Computed values

Q: What does LAK on r²SCAN geometries give for an O atom (bonded to 1 In, 1 Ga and 2 Zn; 3.58 Å from the defect) at an O vacancy holding one H (charge +1; as H on metal; the missing O was bonded to 2 In and 2 Zn; nearest metals Zn at 1.9 Å, In at 2.0 Å, In at 2.2 Å, Zn at 2.4 Å and Zn at 3.0 Å) in amorphous In-Ga-Zn oxide (In:Ga:Zn = 5:1:6) (remark: such values missed their lab check; a learned potential made the glass)?
A: The quadrupole coupling C_Q of ¹⁷O is -2.14 MHz.

Task: estimate the RPBE result for S_Ni at the Σ3 (112)[1$\bar{1}$0] STGB in CsCl-type NiAl (area per solute atom of 0.80 nm²) (remark: not checked against measurements).
Answer: Rice-Wang change in the work of separation per solute atom (negative if embrittling) (solute at its most stable site on either fracture surface) -2.76 eV

Task: estimate the HSE06 result for polar orthorhombic (Pca21) Hf0.5Zr0.5O2 with C on 6.25% of the cation sites (stress-free, one quasi-random Hf15Zr15C2O64 cell, single domain, axis 1 the long one and 3 along the polarization as counted from fluorite) (remark: not checked against measurements).
Answer: elastic constant C11 323 GPa, elastic constant C22 367 GPa, elastic constant C33 378 GPa, elastic constant C23 123 GPa, elastic constant C13 99 GPa and elastic constant C12 118 GPa

Task: estimate the binary-encounter-Bethe (BEB) theory on Hartree-Fock orbitals with an ωB97M-V threshold result for gaseous Ti(OiPr)4 (name: tetraisopropoxotitanium (TTIP)) (remark: not checked against measurements; Hartree-Fock's electronic state may differ from DFT's).
Answer: electron-impact ionization rate coefficient (Maxwellian electrons, kT = 2 eV) 4.7e-16 m³/s, electron-impact ionization rate coefficient (Maxwellian electrons, kT = 3 eV) 4.7e-15 m³/s, electron-impact ionization rate coefficient (Maxwellian electrons, kT = 5 eV) 3.8e-14 m³/s and electron-impact ionization rate coefficient (Maxwellian electrons, kT = 10 eV) 2.3e-13 m³/s